aqueous hydrolysis of the Si-N bond of Si(OSiH3)(NH2)2-NHSiH3 (SiON cluster model) assisted by H3PO4, explicit solvation by 3 further H2O, 1 mol dm⁻³ etchant, by an associative mechanism; r²SCAN-D4/SMD//B3LYP-D4 (remark: this method missed its lab check); free energy of the adduct INT4 relative to the isolated reactants at 25 °C: -52.4 kJ mol⁻¹; relative free energy ΔG of the Si–O bond-breaking transition state TS5 at 25 °C (separated reactants taken as zero): -24.4 kJ mol⁻¹; Gibbs free energy at 25 °C of adduct intermediate Int5 referenced to the infinitely separated reactants: -54.5 kJ mol⁻¹; Gibbs energy of the sixth transition state relative to the separated reactants (2 H transfers, 25 °C): -22.2 kJ/mol; free energy of the sixth intermediate, an adduct, with respect to the isolated reactants at 25 °C: -21.5 kJ mol⁻¹; Gibbs energy of the seventh transition state relative to the separated reactants (H transfer, 25 °C): -22.9 kJ/mol
H3PO4-induced splitting of Y(OH)2(H2O)-OY(OH)2(H2O) (Y2O3 model cluster) at its Y–O bond under aqueous conditions, pathway with the entering group first bound to the metal, at 1 M etchant with 3 more explicit waters; r²SCAN-D4/SMD//B3LYP-D4 (remark: this method missed its lab check; includes the metal's uptake of water; the metal may hold too few waters; forms with a further bridge, which can be much lower, were left out); Gibbs energy of the fourth intermediate relative to the separated reactants (with the bond whole and a new group other than water on the metal, 25 °C): -165.3 kJ/mol; relative free energy ΔG of the Y–O bond-breaking transition state TS5 at 25 °C (separated reactants taken as zero): -119.2 kJ mol⁻¹; Gibbs energy ΔG of the post-reactive complex relative to the reactants at infinite separation (25 °C): -124.6 kJ mol⁻¹
the aqueous cleavage of the Si-N bond of Si(SiH3)(NH2)2-NHSiH3 (a cluster model of silicon-rich nitride) by HF with H3O⁺, 3 further explicit waters, etchant at 1 mol/L, its parts already together, associative path; ωB97M-V/C-PCM//B3LYP-D4 (remark: this method missed its lab check); free energy of the adduct INT4 relative to the isolated reactants at 25 °C: -121.8 kJ mol⁻¹; relative free energy ΔG of the Si–N bond-breaking transition state TS5 at 25 °C (separated reactants taken as zero): -112.4 kJ mol⁻¹; Gibbs energy ΔG of the post-reactive complex relative to the reactants at infinite separation (25 °C): -139.9 kJ mol⁻¹
hydrolysis of the Si–N bond in the silicon nitride cluster model Si(NH2)3-NHSi(OH)3 by water in aqueous solution, model with 3 extra explicit waters, reacting associatively in pure water; PBE0-D3(BJ)/SMD//B3LYP-D4 (remark: this method missed its lab check); free energy of the adduct INT4 relative to the isolated reactants at 25 °C: 2.3 kJ mol⁻¹; relative free energy ΔG of the Si–N bond-breaking transition state TS5 at 25 °C (separated reactants taken as zero): 23.8 kJ mol⁻¹; Gibbs energy ΔG of the post-reactive complex relative to the reactants at infinite separation (25 °C): -70.4 kJ mol⁻¹
the aqueous cleavage of the Si-O bond of Si(NH2)3-OSiH3 (a cluster model of silicon oxynitride) by HF with H3O⁺, 3 further explicit waters, etchant at 1 mol/L, its parts already together, associative path; LC-ωPBE-D3(BJ)/SMD//B3LYP-D4 (remark: this method missed its lab check); free energy of the adduct INT4 relative to the isolated reactants at 25 °C: -89.2 kJ mol⁻¹; relative Gibbs energy of TS5 (H transfer, 25 °C, separated reactants = 0): -79.2 kJ mol⁻¹; Gibbs free energy at 25 °C of adduct intermediate Int5 referenced to the infinitely separated reactants: -78.4 kJ mol⁻¹; Gibbs free energy of TS6 (Si-O bond cleavage) relative to the separated reactants at 25 °C: -70.5 kJ mol⁻¹; Gibbs energy ΔG of the post-reactive complex relative to the reactants at infinite separation (25 °C): -152.9 kJ mol⁻¹
HF-induced splitting of GeF3-SnH3 (GeSn model cluster) at its Ge–Sn bond under aqueous conditions, explicit solvation by 3 further H2O, 1 mol dm⁻³ etchant, by an associative mechanism; ωB97M-V/SMD//B3LYP-D4 (remark: this method missed its lab check); Gibbs energy of the fourth intermediate relative to the separated reactants (with the bond broken and a new group on the center, 25 °C): 174.9 kJ/mol; Gibbs energy ΔG of the post-reactive complex relative to the reactants at infinite separation (25 °C): 19.6 kJ mol⁻¹
the aqueous cleavage of the Si-O bond of SiF2-O in the ring SiF2O(SiH2O)3 (a cluster model of SiO2) by HF, 3 further explicit waters, etchant at 1 mol/L, associative path; LC-ωPBE-D3(BJ)/SMD//B3LYP-D4 (remark: this method missed its lab check); free energy of the adduct INT4 relative to the isolated reactants at 25 °C: 29.8 kJ mol⁻¹; ΔG(TS4) vs. separated reactants (Si–O cleavage, 25 °C): 42.2 kJ mol⁻¹; Gibbs energy ΔG of the post-reactive complex relative to the reactants at infinite separation (25 °C): 27.0 kJ mol⁻¹
joint attack of HF and H3O⁺ in water that cleaves the Ge–O bond of Ge(OH)2F-OSiH3 (a molecular model of SiGe oxide), associative mechanism, 3 additional explicit waters, preformed etchant complex at 1 mol/L; PBE0-D3(BJ)/SMD//B3LYP-D4 (remark: this method missed its lab check); free energy of the adduct INT4 relative to the isolated reactants at 25 °C: 22.4 kJ mol⁻¹; Gibbs free energy at 25 °C of adduct intermediate Int5 referenced to the infinitely separated reactants: 28.7 kJ mol⁻¹; Gibbs free energy of TS6 (Ge-O bond cleavage) relative to the separated reactants at 25 °C: 45.0 kJ mol⁻¹; Gibbs energy ΔG of the post-reactive complex relative to the reactants at infinite separation (25 °C): 19.8 kJ mol⁻¹